Computed values

amorphous SiO2 with 1.4 free OH per nm², etch step (*O)3Si(OH) + HF(g) → (*O)3SiF + H2O(g) (HF replacing OH), at the Si that starts bonded to O at 1.62, O at 1.63, O at 1.65 and O at 1.66 Å, whose 1.62 Å bond breaks, 1.45 nm² cell by RPBE//r2SCAN+rVV10 (remark: r2SCAN+rVV10 missed its lab check on barriers; one patch of a glass that a learned potential made; one site of one small amorphous model; the surface is metastable, as it has a lower form) => E$_{a}$ (from the adsorbed state) 1.04 eV, transition-state energy relative to the separated reactants 0.87 eV, transition-state energy relative to the adsorbed products 0.68 eV